Calculated properties

## hexagonal titanium diboride (P6/mmm, #191), V dissolved, rich limits from the elemental reference phases or the onset of spontaneous vacancy formation, neglecting secondary compound phases
DFT (r2SCAN) results
remark: this method missed its lab check; may not be converged with the cell's size; this route is in doubt
activation energy for Ti-vacancy-mediated diffusion at equilibrium under Ti-rich conditions, referenced to the most stable site: 10.93 eV
equilibrium activation energy for diffusion by the Ti vacancy mechanism, relative to its most stable site (B-rich limit): 7.57 eV

## cubic titanium carbide (Fm-3m, #225), Sb dissolved, rich limits from the elemental reference phases or the onset of spontaneous vacancy formation, neglecting secondary compound phases
RPBE on r²SCAN geometries results
remark: the same calculation in r2SCAN missed its lab check; this route is in doubt
activation energy for Ti-vacancy-mediated diffusion at equilibrium under Ti-rich conditions, referenced to the most stable site: 7.36 eV
equilibrium activation energy for diffusion by the Ti vacancy mechanism, relative to its most stable site (C-rich limit): 6.86 eV